DFT results

With HISS, we obtain for V_O near the a-Al2O3/a-InGa3Zn2O8 interface (4.0 Å into the amorphous InGa3Zn2O8 from interface 1, at a site bonded to 2 Ga + 1 In) (remark: one site in one model; the glass itself may hold the carrier; a nearby site is lower; a lower state of another sort isn't counted; not converged with the cell's size; a lower structure may be missing; the same calculation in HSE06 missed its lab check) an E(+2/0) − EV, with EV of amorphous InGa3Zn2O8 of 3.08 eV.